| Compound | System | Functional | Remark | E<sub>act</sub> vs. separately adsorbed reactants [eV] |
|---|---|---|---|---|
| reaction Ru(chd)(CO)3* + O* → Ru(cyclo[CH2CHCHCHCHCH])(CO)3* + OH* on Ru(0001) | chd: 1,3-cyclohexadiene | optB88-vdW//rev-vdW-DF2 | the same calculation in rev-vdW-DF2 missed its lab check | 1.75 |
| the reaction CHCHCHCH(C)O* + O* → CHCCHCH(C)O* + OH* on Mo(111) | - | RPBE//rev-vdW-DF2 | - | 1.67 |